Calculated properties

low-density amorphous InGaZnO4 (4.75 g/cm³), O atom (of a hydroxyl; neighbours Ga at 1.93 Å (which has 4 O), Zn at 2.18 Å (4 O); H at 0.975 Å; 0.98 Å from the defect) at interstitial H (charge +1; as a hydroxyl; nearest metals Ga at 2.4 Å, Zn at 2.5 Å, Zn at 2.7 Å, Zn at 2.7 Å and Zn at 3.2 Å), 1 eV broadening, energy scale calibrated to ZnO's measured peak by LAK with a full core hole on r²SCAN geometries (remark: such values missed their lab check; a learned potential made the glass) -> X-ray absorption onset E_onset at the O K edge (0.25 Mb criterion) 533.43 eV, center of gravity of the O K-edge absorption from 528 to 548 eV 538.88 eV, photon energy of the 1st of 2 absorption maxima at the oxygen K edge 535.3 eV, O K-edge XAS peak position (peak 2 of 2) 538.4 eV